First-principles data

At the r2SCAN ΔSCF on r2SCAN+rVV10 geometries level, an N atom (in a molecule with no bond to the surface; bonded to 2 C; accepting an H bond from O) of intact adsorbed imidazole on Si(100)-2×1 surface saturated with H–Si–Si–OH dimers, all oriented the same way within a row (adsorbed at a surface density of 0.85 × 10¹⁴ per cm²) (remark: the surface is metastable, as it has a lower form) shows a core-level N 1s binding energy (from the vacuum level of the adsorbate-free surface, calibrated to one measured line) of 404.20 eV.
According to r2SCAN ΔSCF on r2SCAN+rVV10 geometries, an N atom (bonded to 2 C and Hf; one of 2 alike) of intact adsorbed Hf(NMe2)4 on amorphous HfO2 with 6.7 F per nm² (coverage 0.84 per nm²) (remark: its lab check passed, but had no case like this; one small patch, and a learned potential made the glass; the surface is metastable, as it has a lower form) has a core-level N 1s binding energy (from the vacuum level of the adsorbate-free surface, calibrated to one measured line) of 403.75 eV.
According to r2SCAN ΔSCF on r2SCAN+rVV10 geometries, an N atom (in a molecule with no bond to the surface; bonded to 2 C and Zr; accepting an H bond from O; one of 3 alike) of intact adsorbed ZrCp(NMe2)3 on α-cristobalite SiO2(101) with 4.9 Q³ silanols/nm² (adsorbed at a surface density of 0.61 × 10¹⁴ per cm²) (remark: its lab check passed, but had no case like this; at best metastable, as a reacted form is lower) has a core-level N 1s binding energy (from the vacuum level of the adsorbate-free surface, calibrated to one measured line) of 403.58 eV.
According to PBEsol ΔSCF on r2SCAN+rVV10 geometries, an N atom (in C8H24N4Ta; bonded to 2 C and Ta; N-C 1.44 to 1.46 Å, N-Ta 2.10 Å; one of 2 alike) of the adsorbed product of the step O-H* + Ta(NMe2)5 → O-Ta(NMe2)4* + HNMe2 on hydroxylated w-ZnO(0001) with a bridging OH coverage of 5.6 nm⁻² (adsorbed at a surface density of 0.92 × 10¹⁴ per cm²) (remark: its lab check passed, but had no case like this; the slab has an unscreened polarization field; the slab's own field lowers the top's lines by roughly 0.2 eV against the substrate's; the product may have lower forms) has a core-level N 1s binding energy (from the vacuum level of the adsorbate-free surface, calibrated to one measured line) of 400.55 eV.